PBEsol predicts that Ca₂Pt₄CuSi₃ (P4̄m2) has a density of states within about 0.4 eV of the Fermi level of 0.507 states/eV per atom. PBEsol predicts that Sb_{S} in Na₂Al₂SSe₃ (C2) (1-in-6 replacement) has a substitution energy of 3.26 eV.